Simulation summary

formula, symmetry, case, functional, surface energy σ [J/m2]
(001)-oriented Ta2Au surface, Fmmm, -, r2SCAN, 1.84
(20-1)-oriented ZnSnAsP surface, Cc, -, r²SCAN+rVV10, 0.88
(11-2)-oriented La4MgTi3O12 surface, P-1, -, r2SCAN, 1.25
(110)-oriented Fe7InN2 surface, Fm-3m, -, r2SCAN, 1.65
(11-1)-oriented V5S8 surface, C2/m, -, r2SCAN, 0.45
(110)-oriented Fe3Rh surface, P4/mmm, -, r2SCAN, 2.57
(011)-oriented GaTiTaO6 surface, Pna21, -, r2SCAN, 1.30
PaSc2Fe, Cmcm, "(010) surface, no spin", r2SCAN, 1.18
(110)-oriented Sc2BC2 surface, I4/mmm, -, r2SCAN, 1.30
BaNiIn2, Cmcm, "(130) surface, no spin", r2SCAN, 0.70
ZrNb5C4, C2/m, (100) surface, r2SCAN, 2.11
BaZnBe2O4, P-62c, (10-13) surface, r2SCAN, 1.06
(10-10)-oriented UCoSn surface, P-62m, -, r2SCAN, 1.19
(101)-oriented BiScO4 surface, P21212, -, r2SCAN, 1.46
(010)-oriented AgCdGaTe3 surface, Cm, -, r2SCAN, 0.24
(01-15)-oriented La4SiO2 surface, R-3m, -, r2SCAN, 0.60
(21-31)-oriented CaAg3Ga2 surface, P6/mmm, -, r2SCAN, 0.86
RaSrTi2O6, P4/mmm, (100) surface, r2SCAN, 1.11
Ag2ZnBr2Cl2, C2, (10-1) surface, r²SCAN+rVV10, 0.35
SrCaTl, Pnma, (112) surface, r2SCAN, 0.57
(100)-oriented Mn2Co3Si surface, Cmmm, -, r2SCAN, 2.29
(041)-oriented W3B surface, Cmcm, -, r2SCAN, 3.33
(201)-oriented Tl2TiO3 surface, Pnma, -, r2SCAN, 0.31
(10-10)-oriented Sc2BiSe surface, P63/mmc, -, r2SCAN, 0.73